With scalar-relativistic r2SCAN, we obtain for an isolated Al⁰–Si⁰ atom pair (most stable electronic state found) a highest occupied orbital energy (0.125 Å apart) of -1.81 eV, a highest occupied orbital energy (0.15 Å apart) of -3.92 eV, a highest occupied orbital energy (0.2 Å apart) of -4.61 eV, a highest occupied orbital energy (0.25 Å apart) of -5.25 eV, a highest occupied orbital energy (0.3 Å apart) of -5.79 eV and a highest occupied orbital energy (0.35 Å apart) of -5.16 eV. With scalar-relativistic r2SCAN, we obtain for an isolated pair of neutral Ir and Tl atoms (lowest electronic state found) a highest occupied orbital energy (0.45 Å apart) of -3.49 eV, a highest occupied orbital energy (0.5 Å apart) of -3.89 eV, a highest occupied orbital energy (0.6 Å apart) of -5.44 eV, a highest occupied orbital energy (0.7 Å apart) of -5.91 eV, a highest occupied orbital energy (0.8 Å apart) of -6.06 eV and a highest occupied orbital energy (0.9 Å apart) of -6.33 eV. With scalar-relativistic r2SCAN, we obtain for an isolated Ar⁰–Sc⁰ atom pair (most stable electronic state found) a highest occupied orbital energy (0.2 Å apart) of -5.71 eV, a highest occupied orbital energy (0.25 Å apart) of -4.39 eV, a highest occupied orbital energy (0.3 Å apart) of -3.49 eV, a highest occupied orbital energy (0.35 Å apart) of -3.26 eV, a highest occupied orbital energy (0.4 Å apart) of -3.20 eV and a highest occupied orbital energy (0.45 Å apart) of -3.54 eV. Calculations on an isolated Cl⁰–Rh⁰ atom pair (most stable electronic state found) with scalar-relativistic r2SCAN yield a highest occupied orbital energy (0.6 Å apart) of -5.90 eV, a highest occupied orbital energy (0.7 Å apart) of -6.39 eV, a highest occupied orbital energy (0.8 Å apart) of -5.50 eV, a highest occupied orbital energy (0.9 Å apart) of -5.09 eV, a highest occupied orbital energy (1 Å apart) of -5.02 eV and a highest occupied orbital energy (1.1 Å apart) of -4.92 eV. With scalar-relativistic r2SCAN, we obtain for an isolated H⁰–Cl⁰ atom pair (most stable electronic state found) a highest occupied orbital energy (0.25 Å apart) of -10.12 eV, a highest occupied orbital energy (0.3 Å apart) of -9.91 eV, a highest occupied orbital energy (0.35 Å apart) of -9.65 eV, a highest occupied orbital energy (0.4 Å apart) of -9.41 eV, a highest occupied orbital energy (0.45 Å apart) of -9.22 eV and a highest occupied orbital energy (0.5 Å apart) of -9.08 eV. With scalar-relativistic r2SCAN, we obtain for an isolated P⁰–Y⁰ atom pair (most stable electronic state found) a highest occupied orbital energy (0.2 Å apart) of -5.69 eV, a highest occupied orbital energy (0.25 Å apart) of -6.93 eV, a highest occupied orbital energy (0.3 Å apart) of -5.97 eV, a highest occupied orbital energy (0.35 Å apart) of -5.00 eV, a highest occupied orbital energy (0.4 Å apart) of -4.30 eV and a highest occupied orbital energy (0.45 Å apart) of -3.63 eV. With scalar-relativistic r2SCAN, we obtain for an isolated B⁰–Rh⁰ atom pair (most stable electronic state found) a highest occupied orbital energy (0.9 Å apart) of -4.44 eV, a highest occupied orbital energy (1 Å apart) of -5.38 eV, a highest occupied orbital energy (1.1 Å apart) of -5.12 eV, a highest occupied orbital energy (1.2 Å apart) of -4.96 eV, a highest occupied orbital energy (1.3 Å apart) of -4.85 eV and a highest occupied orbital energy (1.4 Å apart) of -4.76 eV. Calculations on an isolated H⁰–Br⁰ atom pair (most stable electronic state found) with scalar-relativistic r2SCAN yield a highest occupied orbital energy (0.25 Å apart) of -9.19 eV, a highest occupied orbital energy (0.3 Å apart) of -9.16 eV, a highest occupied orbital energy (0.35 Å apart) of -9.10 eV, a highest occupied orbital energy (0.4 Å apart) of -8.99 eV, a highest occupied orbital energy (0.45 Å apart) of -8.85 eV and a highest occupied orbital energy (0.5 Å apart) of -8.71 eV. With scalar-relativistic r2SCAN, we obtain for an isolated Al⁰–Sb⁰ atom pair (most stable electronic state found) (remark: the basis may hold a barely bound electron too tightly) a highest occupied orbital energy (0.4 Å apart) of -0.27 eV. Calculations on an isolated pair of neutral Sc and Ga atoms (lowest electronic state found) with scalar-relativistic r2SCAN yield a highest occupied orbital energy (1.1 Å apart) of -3.67 eV, a highest occupied orbital energy (1.2 Å apart) of -3.59 eV, a highest occupied orbital energy (1.3 Å apart) of -3.49 eV, a highest occupied orbital energy (1.4 Å apart) of -3.37 eV, a highest occupied orbital energy (1.5 Å apart) of -3.23 eV and a highest occupied orbital energy (1.6 Å apart) of -3.09 eV. With scalar-relativistic r2SCAN, we obtain for an isolated Zn⁰–Os⁰ atom pair (most stable electronic state found) a highest occupied orbital energy (2.4 Å apart) of -4.56 eV. Calculations on an isolated pair of neutral Cd and Re atoms (lowest electronic state found) with scalar-relativistic r2SCAN yield a highest occupied orbital energy (1.5 Å apart) of -4.20 eV, a highest occupied orbital energy (1.6 Å apart) of -4.17 eV, a highest occupied orbital energy (1.8 Å apart) of -3.98 eV, a highest occupied orbital energy (2 Å apart) of -4.13 eV, a highest occupied orbital energy (2.2 Å apart) of -3.90 eV and a highest occupied orbital energy (2.4 Å apart) of -3.67 eV. Calculations on an isolated pair of neutral B and Kr atoms (lowest electronic state found) with scalar-relativistic r2SCAN yield a highest occupied orbital energy (0.125 Å apart) of -3.44 eV, a highest occupied orbital energy (0.15 Å apart) of -3.38 eV, a highest occupied orbital energy (0.2 Å apart) of -3.35 eV, a highest occupied orbital energy (0.25 Å apart) of -3.38 eV, a highest occupied orbital energy (0.3 Å apart) of -3.26 eV and a highest occupied orbital energy (0.35 Å apart) of -3.09 eV. Calculations on an isolated Hf⁰–Ir⁰ atom pair (most stable electronic state found) with scalar-relativistic r2SCAN yield a highest occupied orbital energy (1 Å apart) of -3.54 eV, a highest occupied orbital energy (1.1 Å apart) of -3.42 eV, a highest occupied orbital energy (1.2 Å apart) of -3.28 eV, a highest occupied orbital energy (1.3 Å apart) of -3.45 eV, a highest occupied orbital energy (1.4 Å apart) of -3.50 eV and a highest occupied orbital energy (1.5 Å apart) of -3.55 eV. Calculations on an isolated Ne⁰–Ca⁰ atom pair (most stable electronic state found) with scalar-relativistic r2SCAN yield a highest occupied orbital energy (2.6 Å apart) of -3.61 eV, a highest occupied orbital energy (2.8 Å apart) of -3.66 eV, a highest occupied orbital energy (3 Å apart) of -3.70 eV, a highest occupied orbital energy (3.25 Å apart) of -3.74 eV and a highest occupied orbital energy (3.5 Å apart) of -3.77 eV. Calculations on an isolated He⁰–I⁰ atom pair (most stable electronic state found) with scalar-relativistic r2SCAN yield a highest occupied orbital energy (0.1 Å apart) of -2.24 eV, a highest occupied orbital energy (0.125 Å apart) of -2.25 eV, a highest occupied orbital energy (0.15 Å apart) of -2.24 eV, a highest occupied orbital energy (0.2 Å apart) of -2.00 eV, a highest occupied orbital energy (0.25 Å apart) of -2.27 eV and a highest occupied orbital energy (0.3 Å apart) of -2.32 eV. Calculations on an isolated Cu⁰–Rh⁰ atom pair (most stable electronic state found) with scalar-relativistic r2SCAN yield a highest occupied orbital energy (2.2 Å apart) of -4.65 eV. With scalar-relativistic r2SCAN, we obtain for an isolated Cs⁰–Tl⁰ atom pair (most stable electronic state found) a highest occupied orbital energy (1.5 Å apart) of -3.30 eV, a highest occupied orbital energy (1.6 Å apart) of -3.24 eV, a highest occupied orbital energy (1.8 Å apart) of -3.09 eV, a highest occupied orbital energy (2 Å apart) of -2.93 eV, a highest occupied orbital energy (2.2 Å apart) of -2.78 eV and a highest occupied orbital energy (2.4 Å apart) of -2.66 eV. Calculations on an isolated Ga⁰–Nb⁰ atom pair (most stable electronic state found) with scalar-relativistic r2SCAN yield a highest occupied orbital energy (0.3 Å apart) of -3.02 eV, a highest occupied orbital energy (0.35 Å apart) of -2.57 eV, a highest occupied orbital energy (0.4 Å apart) of -3.53 eV, a highest occupied orbital energy (0.45 Å apart) of -4.22 eV, a highest occupied orbital energy (0.5 Å apart) of -4.51 eV and a highest occupied orbital energy (0.6 Å apart) of -3.76 eV. Calculations on an isolated pair of neutral Y and Hg atoms (lowest electronic state found) with scalar-relativistic r2SCAN yield a highest occupied orbital energy (0.35 Å apart) of -3.86 eV, a highest occupied orbital energy (0.4 Å apart) of -1.77 eV, a highest occupied orbital energy (0.45 Å apart) of -2.92 eV, a highest occupied orbital energy (0.5 Å apart) of -3.58 eV, a highest occupied orbital energy (0.6 Å apart) of -2.72 eV and a highest occupied orbital energy (0.7 Å apart) of -3.06 eV. With scalar-relativistic r2SCAN, we obtain for an isolated pair of neutral He and Sb atoms (lowest electronic state found) a highest occupied orbital energy (2.4 Å apart) of -5.28 eV, a highest occupied orbital energy (2.6 Å apart) of -5.48 eV, a highest occupied orbital energy (2.8 Å apart) of -5.61 eV, a highest occupied orbital energy (3 Å apart) of -5.69 eV and a highest occupied orbital energy (3.25 Å apart) of -5.75 eV. With scalar-relativistic r2SCAN, we obtain for an isolated Xe⁰–Os⁰ atom pair (most stable electronic state found) a highest occupied orbital energy (0.9 Å apart) of -5.22 eV, a highest occupied orbital energy (1 Å apart) of -5.39 eV, a highest occupied orbital energy (1.1 Å apart) of -5.33 eV, a highest occupied orbital energy (1.2 Å apart) of -4.82 eV, a highest occupied orbital energy (1.3 Å apart) of -5.31 eV and a highest occupied orbital energy (1.4 Å apart) of -5.13 eV. With scalar-relativistic r2SCAN, we obtain for an isolated Al⁰–Zn⁰ atom pair (most stable electronic state found) a highest occupied orbital energy (0.5 Å apart) of -6.61 eV, a highest occupied orbital energy (0.6 Å apart) of -6.54 eV, a highest occupied orbital energy (0.7 Å apart) of -5.71 eV, a highest occupied orbital energy (0.8 Å apart) of -5.66 eV, a highest occupied orbital energy (0.9 Å apart) of -5.71 eV and a highest occupied orbital energy (1 Å apart) of -5.79 eV. Calculations on an isolated Co⁰–Cu⁰ atom pair (most stable electronic state found) with scalar-relativistic r2SCAN yield a highest occupied orbital energy (0.25 Å apart) of -6.04 eV, a highest occupied orbital energy (0.3 Å apart) of -4.41 eV, a highest occupied orbital energy (0.35 Å apart) of -5.65 eV, a highest occupied orbital energy (0.4 Å apart) of -5.98 eV, a highest occupied orbital energy (0.45 Å apart) of -5.51 eV and a highest occupied orbital energy (0.5 Å apart) of -5.43 eV. Calculations on an isolated B⁰–K⁰ atom pair (most stable electronic state found) with scalar-relativistic r2SCAN yield a highest occupied orbital energy (0.07 Å apart) of -3.57 eV, a highest occupied orbital energy (0.1 Å apart) of -3.42 eV, a highest occupied orbital energy (0.125 Å apart) of -3.38 eV, a highest occupied orbital energy (0.15 Å apart) of -3.41 eV, a highest occupied orbital energy (0.2 Å apart) of -3.45 eV and a highest occupied orbital energy (0.25 Å apart) of -2.51 eV. Calculations on an isolated Si⁰–Os⁰ atom pair (most stable electronic state found) with scalar-relativistic r2SCAN yield a highest occupied orbital energy (0.6 Å apart) of -4.52 eV, a highest occupied orbital energy (0.7 Å apart) of -4.78 eV, a highest occupied orbital energy (0.8 Å apart) of -4.48 eV, a highest occupied orbital energy (0.9 Å apart) of -4.36 eV, a highest occupied orbital energy (1 Å apart) of -4.37 eV and a highest occupied orbital energy (1.1 Å apart) of -4.41 eV. With scalar-relativistic r2SCAN, we obtain for an isolated Sc⁰–Zn⁰ atom pair (most stable electronic state found) a highest occupied orbital energy (1.1 Å apart) of -3.46 eV, a highest occupied orbital energy (1.2 Å apart) of -3.14 eV, a highest occupied orbital energy (1.3 Å apart) of -3.20 eV, a highest occupied orbital energy (1.4 Å apart) of -3.36 eV, a highest occupied orbital energy (1.5 Å apart) of -3.47 eV and a highest occupied orbital energy (1.6 Å apart) of -3.58 eV. Calculations on an isolated Cu⁰–Sn⁰ atom pair (most stable electronic state found) with scalar-relativistic r2SCAN yield a highest occupied orbital energy (2.2 Å apart) of -4.22 eV. Calculations on an isolated pair of neutral He and Be atoms (lowest electronic state found) with scalar-relativistic r2SCAN yield a highest occupied orbital energy (0.05 Å apart) of -6.77 eV, a highest occupied orbital energy (0.07 Å apart) of -6.86 eV, a highest occupied orbital energy (0.1 Å apart) of -6.95 eV, a highest occupied orbital energy (0.125 Å apart) of -6.93 eV, a highest occupied orbital energy (0.15 Å apart) of -7.57 eV and a highest occupied orbital energy (0.2 Å apart) of -7.64 eV. Calculations on an isolated Ni⁰–Nb⁰ atom pair (most stable electronic state found) with scalar-relativistic r2SCAN yield a highest occupied orbital energy (2 Å apart) of -3.77 eV. Calculations on an isolated pair of neutral Al and Sc atoms (lowest electronic state found) with scalar-relativistic r2SCAN yield a highest occupied orbital energy (0.45 Å apart) of -6.16 eV, a highest occupied orbital energy (0.5 Å apart) of -5.93 eV, a highest occupied orbital energy (0.6 Å apart) of -4.84 eV, a highest occupied orbital energy (0.7 Å apart) of -3.71 eV, a highest occupied orbital energy (0.8 Å apart) of -2.82 eV and a highest occupied orbital energy (0.9 Å apart) of -3.36 eV. Calculations on an isolated F⁰–Te⁰ atom pair (most stable electronic state found) with scalar-relativistic r2SCAN yield a highest occupied orbital energy (0.2 Å apart) of -2.47 eV, a highest occupied orbital energy (0.25 Å apart) of -2.63 eV, a highest occupied orbital energy (0.3 Å apart) of -3.19 eV, a highest occupied orbital energy (0.35 Å apart) of -4.47 eV, a highest occupied orbital energy (0.4 Å apart) of -4.97 eV and a highest occupied orbital energy (0.45 Å apart) of -4.52 eV.